Simulation summary

RaFe2(P2O7)2 (space group P-1) / r²SCAN+U / electron effective mass for density of states calculations 20 m0 / N_c at 300 K 2.2e+21 cm^-3 / gap to the next-higher conduction band in the same spin channel 0.05 eV / m_h 11 m0 / hole DOS mass m_dh 10 m0 / effective valence band density of states (300 K) 7.9e+20 cm^-3
Li4Y3ScS8 (space group R-3m) / r²SCAN shifted to the HSE06 gap / refractive index n (λ → ∞) 2.35 / high-frequency dielectric constant 5.51 / optical constant n at 589 nm 2.47 / double refraction at long wavelengths 0.099 / Δn at 589 nm 0.126 / photon energy at which the direct absorption coefficient reaches 1 μm⁻¹ 3.63 eV